{"compound": "Ga4(O2)F10 (110) surface", "space_group": "C2/m", "method": "r2SCAN+rVV10", "surface energy [J/m²]": 0.50}